WTiO4 [I-4m2, No. 119], +3% biaxial strain in the (001) plane; DFT (LDA); V/N: 11.0 A^3/atom